Computed values

Calculations on HCOOH(ads) → HCOO(ads) + H(ads) on the Ru(10-15) surface with RPBE//rev-vdW-DF2 yield a barrier height from the adsorbed reactant to the transition state of 0.38 eV and an ETS relative to the gas-phase reactant of -0.14 eV.
With r²SCAN+rVV10//rev-vdW-DF2, we obtain for the splitting of adsorbed H2 into 2 adsorbed hydrogen atoms on the molybdenum (110) surface carrying 1.7 cyclopentadienyl groups per square nanometer (1.75 nm² cell) (remark: the same calculation in rev-vdW-DF2 missed its lab check on clean surfaces' barriers) a barrier height from the adsorbed reactant to the transition state of 0.09 eV, a reverse activation energy relative to the separately adsorbed products of 1.18 eV and an ETS relative to the gas-phase reactant of -0.40 eV.